Simulation summary

Crystal	Space group	Theory	Theoretical band gap with SOC [eV]
Ba3MgSn3	C2/m	HSE06 hybrid DFT	0.00